ZnO2 (zinc peroxide) (space group Pa-3), arsenic substitutional on zinc (AsZn), 1 out of 16
functional: HSE06
remark: doubtful
total spin magnetic moment of the cell: 0.250 Bohr magnetons
max. atomic spin moment m_s: 0.021 Bohr magnetons

In2GaBSb4 (space group Pmm2), cadmium substitutional on indium (CdIn), 1 out of 8
functional: PBEsol
N(E) within ~0.4 eV of E_F: 0.194 states/eV per atom

CaZn2Si2 (space group I4/mmm)
functional: PBEsol
cell volume per atom: 17.5 Å³ per atom

ScWO4 (space group Cmmm)
functional: MS-PBEl
N(E) within ~0.2 eV of E_F: 0.311 states/eV per atom